Computed values

When a neutral Sr vacancy defect (VSr) in Sr2RuGa3 (P63/mmc) (36-atom cell) is calculated with r2SCAN, the mean outward shift of the defect site's first shell of neighbours is -0.010 Å and the largest shift of a host atom is 0.462 Å.
When a neutral Zn-on-Sn antisite (ZnSn) in ordered Cd0.5Zn1.5SnO4 (R-3m) (28-atom cell) is calculated with r2SCAN, the mean outward shift of the defect site's first shell of neighbours is 0.018 Å and the largest shift of a host atom is 0.086 Å.
We ran r2SCAN on a neutral Ti-on-Al antisite (TiAl) in BaAl2Ti2O8 (P-3) (26-atom cell) and found that its mean outward shift of the defect site's first shell of neighbours is 0.087 Å and its largest shift of a host atom is 0.169 Å.
When a neutral Rh vacancy defect (VRh) in Ru2RhAl3 (P-3m1) (36-atom cell) is calculated with r2SCAN, the mean outward shift of the defect site's first shell of neighbours is 0.023 Å and the largest shift of a host atom is 0.034 Å.
We ran r2SCAN on a neutral Ga vacancy defect (VGa) in ScHfPd4Ga2 (P-6m2) (32-atom cell) and found that its mean outward shift of the defect site's first shell of neighbours is -0.035 Å and its largest shift of a host atom is 0.048 Å.
When a neutral As vacancy defect (VAs) (site 4 of 4) in ordered Ga0.5Al0.5P0.25As0.75 (Cm) (32-atom cell) is calculated with r2SCAN, the mean outward shift of the defect site's first shell of neighbours is -0.182 Å and the largest shift of a host atom is 0.644 Å.
We ran r2SCAN on a neutral Zn vacancy in SrZn2P2 (P-3m1) (30-atom cell) and found that its mean outward shift of the defect site's first shell of neighbours is 0.038 Å and its largest shift of a host atom is 0.148 Å.
We ran r2SCAN on a neutral Bi-on-In antisite (BiIn) in Bi3InS6 (Cmc21) (40-atom cell) and found that its mean outward shift of the defect site's first shell of neighbours is 0.162 Å and its largest shift of a host atom is 0.483 Å.
When a neutral Rb vacancy defect (VRb) in C15 RbBi2 (24-atom cell) is calculated with PBEsol, the mean outward shift of the defect site's first shell of neighbours is -0.023 Å and the largest shift of a host atom is 0.154 Å.
When a neutral Al vacancy defect (VAl) in ordered TiPdAuIn0.5Al0.5 (P-4m2) (32-atom cell) is calculated with r2SCAN, the mean outward shift of the defect site's first shell of neighbours is -0.088 Å and the largest shift of a host atom is 0.142 Å.
When a neutral Cd vacancy in Yb5Cu2Cd (I4/mcm) (32-atom cell) is calculated with r2SCAN, the mean outward shift of the defect site's first shell of neighbours is 0.003 Å and the largest shift of a host atom is 0.146 Å.
When a neutral Ba vacancy defect (VBa) in Ba2Rh (P-3m1) (27-atom cell) is calculated with r2SCAN, the mean outward shift of the defect site's first shell of neighbours is -1.142 Å and the largest shift of a host atom is 1.150 Å.
We ran r2SCAN on a neutral Mg vacancy defect (VMg) (site 2 of 2) in Mg3Ga2Si3N8 (P-4) (32-atom cell) and found that its mean outward shift of the defect site's first shell of neighbours is 0.218 Å and its largest shift of a host atom is 0.221 Å.
When a neutral Ta vacancy defect (VTa) (site 2 of 3) in Ta3WMo8 (P1) (24-atom cell) is calculated with r2SCAN (remark: doubtful: the result may have an error that comes from the set-up or the analysis), the mean outward shift of the defect site's first shell of neighbours is -0.035 Å.
When a neutral Bi vacancy (8-fold site) in Bi3O4Br (P4/mmm) (32-atom cell) is calculated with r2SCAN, the mean outward shift of the defect site's first shell of neighbours is 0.172 Å and the largest shift of a host atom is 0.203 Å.
We ran r2SCAN on a neutral La-on-Ba antisite (LaBa) in BaLaO (P4/nmm) (24-atom cell) and found that its mean outward shift of the defect site's first shell of neighbours is -0.035 Å and its largest shift of a host atom is 0.098 Å.